ωB97M-V/SMD//B3LYP-D4 run on the aqueous cleavage of the Si-Si bond of SiH(SiH3)2-SiH3 (a cluster model of silicon) by water (helped by NH3), 3 further explicit waters, etchant at 1 mol/L, associative path (remark: this method missed its lab check) finished: gas-phase electronic part of the Gibbs energy barrier at 25 °C = 108.9 kJ/mol, continuum solvation part of the Gibbs energy barrier at 25 °C = -69.5 kJ/mol, zero-point part of the Gibbs energy barrier at 25 °C = 8.9 kJ/mol, thermal enthalpy part of the Gibbs energy barrier at 25 °C = -0.7 kJ/mol, entropic (-TΔS) part of the Gibbs energy barrier at 25 °C = 54.4 kJ/mol
r2SCAN meta-GGA run on W vacancy in a stack of amorphous SiO2 between W(110) electrodes with 1.8 more O per nm², in the interfacial atomic layer of the electrode at interface 1, 2 O and 8 W nearest neighbours, areal density 8.8×10¹³ cm⁻² (remark: one site in one model) finished: shortest distance across the vacancy, O-W = 2.07 Å
HSE06 on r2SCAN geometries run on amorphous mixed oxide of indium, gallium and zinc in the atomic proportions 5:1:3, In atom (bonded to 5 O; to 6 O without the defect; 2.15 Å from the defect) at an O vacancy (charge 0; the missing O was bonded to 2 In, 1 Ga and 1 Zn; nearest metals Ga at 1.8 Å, In at 2.1 Å, In at 2.1 Å, Zn at 2.5 Å and Ga at 3.5 Å) (remark: such values missed their lab check, which had only other elements; a learned potential made the glass) finished: quadrupole coupling C_Q of ¹¹⁵In = -148 MHz
PBE0-D3(BJ)/SMD//B3LYP-D4 run on Si-O bond-breaking step in wet etching of Zr silicate by aqueous HF plus H3O⁺ (cluster model Si(OH)3-OZr(OH)3), associative reaction path, 1 M etchant as a preformed complex, 3 added explicit waters (remark: this method missed its lab check; includes the metal's uptake of water; the metal may hold too few waters; forms with a further bridge, which can be much lower, were left out) finished: Gibbs energy of the reactant complex relative to the separated reactants (25 °C) = -67.6 kJ/mol, Gibbs energy of the first transition state relative to the separated reactants (Si-F forms, 25 °C) = -23.0 kJ/mol, Gibbs energy of the first intermediate relative to the separated reactants (adduct, 25 °C) = -33.8 kJ/mol, Gibbs energy of the second transition state relative to the separated reactants (3 H transfers, 25 °C) = -18.2 kJ/mol, Gibbs energy of the second intermediate relative to the separated reactants (adduct, 25 °C) = -43.8 kJ/mol, Gibbs energy of the third transition state relative to the separated reactants (Si-O breaks, 25 °C) = -19.6 kJ/mol
r2SCAN+rVV10 run on NH2/NH-terminated β-Si3N4(0001) (6.0 NH2 nm⁻², 6.0 NH nm⁻²), band of the rock of NH2 bonded to Si (mixed with the rock of CH2 bonded to C and N; rock of CH3 bonded to C; the 3rd highest in wavenumber of 3 such; one mode per cell) at the reacting site after the step N-H* + Hf(NEtMe)4 → N-Hf(NEtMe)3* + HNEtMe, 1.5 nm² per periodic cell (remark: the product may have lower forms) finished: share of the named motion in the band = 43 %
rev-vdW-DF2 run on gaseous Be2Cl4, the dimer of BeCl2, from the crystal with space group Ibam, 2 formula units per primitive cell finished: dipole moment = 0.00 D, lowest harmonic wavenumber = 34 cm-1
TASK on r2SCAN geometries run on gallium(III) antimonide (F-43m), coherent twin boundary on (111), rotational twin, εzz = +3% (z normal to the twin plane), with the work term at that fixed stress included, one twin every 36 Å (remark: not checked against measurements; a shift away from the gap comes only from the repetition) finished: calculated band gap narrowing = 0.000 eV, valence band edge relative to the perfect crystal's = 0.008 eV, conduction band edge relative to the perfect crystal's = 0.008 eV
r2SCAN meta-GGA run on amorphous mixed oxide of indium, gallium and zinc in the atomic proportions 1:2:1, Ga atom (neighbours O at 1.81, 1.83 and 1.92 Å; H at 1.58 Å; nearest metal Zn at 2.78 Å; 1.58 Å from the defect) at an O vacancy holding two H (charge +2; as one H on metal and a hydroxyl; the missing O was bonded to 1 In, 2 Ga and 1 Zn; nearest metals Ga at 1.7 Å, Ga at 2.2 Å, In at 2.4 Å, Zn at 2.5 Å and Zn at 3.6 Å) (remark: not checked against measurements; a learned potential made the glass; without the cell's charged background, about 0.2 eV higher per unit of positive charge; with the core hole its sign may differ) finished: initial-state Ga 1s binding-energy shift (relative to its element's mean in the defect-free film) = 0.02 eV, initial-state Ga 1s binding-energy shift (relative to the same atom without the defect) = 0.09 eV
harmonic transition-state theory on optB88-vdW//rev-vdW-DF2 run on dissociation of adsorbed CHOH into adsorbed HCO and H on Mo/N-terminated β-Mo2N(001) (remark: the same calculation in rev-vdW-DF2 missed its lab check on barriers) finished: log10 of the backward rate constant in s⁻¹ (300 °C, per site at unit coverages) = -1.9
r2SCAN+rVV10 run on bare W(110), reaction toluidine → C7H8N* + H* (by C-H scission; toluidine = p-toluidine), 1.13 nm² cell finished: Bader charge of the reacting C atom at the transition state = -0.11 e, Bader charge of the reacting H atom at the transition state = -0.17 e
rev-vdW-DF2 on r2SCAN+rVV10 geometries run on amorphous AlN, one Kr atom, at one cell's bottleneck, centred 0.85 Å from the nearest atom of the undisturbed glass, closest contact Kr to N 2.60 Å (remark: not checked against measurements; a learned potential made the glass; bonds of the glass change; the gas only turns or shifts at the saddle; a lower path may be missing) finished: barrier to permeation (highest point of the easiest path through the glass, relative to the free gas) = 8.50 eV, barrier to diffusion (highest point of the easiest path through the glass, relative to the lowest site) = 3.85 eV
DD-PBE0 run on H interstitial in 2:3:1 (In:Ga:Zn) amorphous In-Ga-Zn oxide, Δμ = 0 relative to ½H2, EF = CBM, sample 2 with 174 atoms (remark: a learned potential made the glass; not checked against measurements; includes a lasting rearrangement of the glass) finished: formation energy at the most stable site (charge -1, as a hydroxyl beside two trapped electrons) = -0.43 eV
RPBE//r2SCAN+rVV10 run on rearranged clean β-Ga2O3(010) following O → 2 F substitution at 0.7 sites/nm², 1.37 nm² slab cell (remark: a rebuilt layer, which a real surface needn't reach) finished: shift of the vacuum level from the unmodified surface (against the potential deep in the slab) = -0.39 eV
DFT (PBEsol) run on rutile TiO2, film orientation: (111), biaxial strain: +0.5%, SG: C2, axes: ideal rutile cell, a ≤ b (remark: the same calculation in r2SCAN+rVV10 missed its lab check; its symmetry isn't settled; r2SCAN+rVV10 missed a lab check of how strain shifts anatase's soft mode; undoped rutile TiO2 comes out much too soft) finished: soft-mode frequency along a = 88 cm-1, soft-mode frequency along b = 88 cm-1, soft-mode frequency along c = 72 cm-1, soft-mode share of the ionic permittivity along a = 0.12, soft-mode share of the ionic permittivity along b = 0.12, soft-mode share of the ionic permittivity along c = 0.61
r2SCAN meta-GGA run on Gd-doped wurtzite Al0.75Sc0.25N with Gd on 8.33% of cation sites, relaxed lattice parameters and positions (zero stress), one Al32Sc12Gd4N48 SQS, no configurational averaging finished: static permittivity perpendicular to c (at fixed strain) = 9.87, static permittivity along c (at fixed strain) = 13.37
r2SCAN-D4//ωB97X-D3(BJ) run on gas-phase O⁺ formation via e⁻ + IrO → Ir + O⁺ + 2e⁻ (remark: not checked against measurements; includes a large, rough spin-orbit shift; a ground state's spin is unsure) finished: thermochemical threshold energy at 0 K = 18.62 eV
HISS run on C dangling bond (backed by three Si, a C adatom over a second-layer C) with added H near the interface of SiO2 on the polar faces of 4H-SiC, 0.4 Å from interface 1 on the amorphous SiO2 side, Si-face (0001) 4H-SiC/SiO2 interface (remark: one site in one model; a lower structure may be missing; the same calculation in HSE06 missed its lab check) finished: passivation reaction energy (negative if exothermic) exchanging atoms with H2 molecules (Fermi level at mid-gap of 4H-SiC) = -1.42 eV
ωB97M-V/C-PCM//B3LYP-D4 run on the aqueous oxidation of the Si-Ge bond of SiH2(GeH3)-GeH3 (a cluster model of SiGe) by H2SO5, 3 further explicit waters, etchant at 1 mol/L, its parts already together, one-step oxidation (remark: this method missed its lab check) finished: Gibbs energy of the reactant complex relative to the separated reactants (25 °C) = 39.6 kJ/mol, Gibbs energy of the transition state relative to the separated reactants (Si-O forms, Ge-O forms, Si-Ge breaks, O-O breaks and 2 H transfers, 25 °C) = 149.3 kJ/mol, Gibbs energy of the product complex relative to the separated reactants (25 °C) = -417.2 kJ/mol
ωB97X-D3(BJ) run on the gas-phase reaction SiCl3(CH2CH2CH3) + Si(NH2)4 → SiCl2(NH2)(CH2CH2CH3) + SiCl(NH2)3, second reactant: a molecular model of an amino group; surface modeled: silicon nitride finished: activation entropy at 298 K and 1 bar (from separated reactants, singlet path) = -188.6 J/(mol K), zero-point contribution to the activation enthalpy (from separated reactants, singlet path) = 9.9 kJ/mol
r2SCAN meta-GGA run on Pca21-phase ZrO2 with scandium on 6.25% of its cation sites, 1.56% of its O sites vacant to compensate and a further 1.56% vacant without compensation, relaxed lattice parameters and positions (zero stress), one Zr30Sc2O62 SQS, no configurational averaging (remark: not checked against measurements) finished: mean static permittivity (at fixed strain) = 26.0, mean optical permittivity = 5.18, static permittivity along the long axis a (at fixed strain) = 21.6, static permittivity along b (at fixed strain) = 27.2, static permittivity along the polar axis c (at fixed strain) = 29.0
r2SCAN+rVV10 run on SiH(NMe2)3 adsorbed on α-cristobalite SiO2(101) with 4.9 Si-CH3 per nm², coverage 0.61 × 10¹⁴ cm⁻², molecular state finished: deformation energy of the surface = 0.02 eV, deformation energy of the adsorbate = 0.01 eV, interaction energy of the deformed adsorbate and surface = -0.63 eV, nonlocal dispersion term of the adsorption energy = -0.44 eV
RPBE ΔSCF on r2SCAN+rVV10 geometries run on TiN(111), with a full layer of O in the places of the next N, and H on one O in three, surface Ti atom (bonded to 3 O, and to N of the adsorbate; 0.6 Å above the adsorbate-free surface's top heavy atom) beside adsorbed atomic N, coverage 1.08 per nm² (remark: its lab check passed, but had no case like this; an idealized termination; its calibration, in a metal, may not carry over; a bond of the surface opens) finished: core-level Ti 2p3/2 binding energy (from the Fermi level, calibrated to one measured line) = 455.72 eV
HSE06 hybrid DFT run on N on O's site in amorphous In-Zn oxide (In:Zn = 2:1), mean over 3 sites with 2 In + 2 Zn around the replaced O (remark: a learned potential made the glass; not checked against measurements, and a related check on crystals missed) finished: transition level above valence band (+1/-1) = 1.44 eV
r2SCAN + T-matrix and Boltzmann transport run on diamond cubic Si (Fd-3m), Ta on Si's site, charge +1, Ta relaxed off the site, no free-carrier scattering, 1e20 defects/cm³ (remark: this method missed its lab check on dopants that give free carriers) finished: lattice thermal conductivity at 200 K = 61.0 W/(m K), lattice thermal conductivity at 400 K = 38.6 W/(m K), lattice thermal conductivity at 600 K = 29.5 W/(m K)